HSE06 ΔSCF on r2SCAN+rVV10 geometries run on OH-terminated amorphous HfO2 (6.7 OH nm⁻²), surface O atom (bonded to 2 H and Hf; donating an H bond to O; 1.2 Å below the adsorbate-free surface's top heavy atom) beside reacted Si(nPr)Cl3 (split into C3H7Cl2Si (on O) and Cl (on Hf)), areal coverage of 0.84 per square nanometer (remark: its lab check passed, but had no case like this; one small patch, and a learned potential made the glass; other products may be lower) finished: core-level O 1s binding energy (from the vacuum level of the adsorbate-free surface, calibrated to one measured line) = 538.19 eV, core-level O 1s binding-energy shift (relative to the substrate's own line) = 3.84 eV
r2SCAN ΔSCF on r2SCAN+rVV10 geometries run on (101) surface of α-cristobalite SiO2 with a single-silanol density of 4.9 nm⁻², surface O atom (bonded to H and Si, and to Hf of the adsorbate; donating an H bond to O; 0.1 Å above the adsorbate-free surface's top heavy atom) beside the adsorbed product of the step O-Hf(NEtMe)3* + glycol → O-Hf(NEtMe)2(OCH2CH2OH)* + HNEtMe (earlier: Hf(NEtMe)4 binds at O-H and loses NEtMe as HNEtMe), areal coverage of 0.61 per square nanometer (remark: its lab check passed, but had no case like this; the product may have lower forms) finished: core-level O 1s binding energy (from the vacuum level of the adsorbate-free surface, calibrated to one measured line) = 538.67 eV, core-level O 1s binding-energy shift (relative to the substrate's own line) = 0.70 eV, initial-state part of the O 1s shift (relative to the substrate's own line) = 0.67 eV, final-state (screening) part of the O 1s shift (relative to the substrate's own line) = 0.03 eV
PBEsol ΔSCF on r2SCAN+rVV10 geometries run on OH-terminated amorphous InGaZnO4 (6.9 OH nm⁻²), O atom (in C5HF6O2; bonded to C, and to Ga of the surface; one of 2 alike) of reacted hexafluoroacetylacetone (enol) (split into C5HF6O2 (on Ga) and H (on O)), areal coverage of 0.86 per square nanometer (remark: its lab check passed, but had no case like this; one small patch, and a learned potential made the glass; the surface is metastable, as it has a lower form; other products may be lower) finished: core-level O 1s binding energy (from the vacuum level of the adsorbate-free surface, calibrated to one measured line) = 537.12 eV, core-level O 1s binding-energy shift (relative to the substrate's own line) = 2.48 eV
HSE06 ΔSCF on r2SCAN+rVV10 geometries run on hydroxylated α-Al2O3 (0001) facet with bridge-bonded OH at a surface concentration of 15.3/nm², surface O atom (bonded to 2 H and 2 Al; donating an H bond to Cl, donating 2 H bonds to O; level with the adsorbate-free surface's top heavy atom) beside reacted HCl (split into Cl (with no bond to the surface) and H (on O)), areal coverage of 0.73 per square nanometer (remark: its lab check passed, but had no case like this; other products may be lower) finished: core-level O 1s binding energy (from the vacuum level of the adsorbate-free surface, calibrated to one measured line) = 537.29 eV, core-level O 1s binding-energy shift (relative to the substrate's own line) = 3.13 eV